1. Sr4CuNi3Ge2Si2 (No. 42): MACE-MPA-0 (machine-learned potential) (remark: doubtful: the cell and its end members may not have kept one structure) ΔH_mix relative to Sr2Ni2GeSi (P4mm) and Sr2Cu2GeSi (P4mm) 6.493 meV per atom